We ran HSE06 on r2SCAN geometries on an H atom (neighbours Zn at 1.74 Å (which has 3 O), In at 1.91 Å (5 O); nearest O at 2.85 and 2.86 Å) at an O vacancy holding one H (charge 0; as H on metal; the missing O was bonded to 2 In and 2 Zn; nearest metals Zn at 1.9 Å, In at 2.0 Å, In at 2.5 Å, Zn at 2.8 Å and In at 3.5 Å) in amorphous InGaZnO4 quenched at 270 K/ps (remark: not checked against measurements; a learned potential made the glass; this form is never the stable one in HSE06) and found that its ¹H isotropic hyperfine coupling constant is 23.4 MHz, its smallest-magnitude principal value of the ¹H hyperfine tensor is 21.2 MHz, its ¹H hyperfine coupling tensor principal component (intermediate in magnitude) is 21.6 MHz and its ¹H hyperfine interaction along the principal axis of strongest coupling is 27.4 MHz.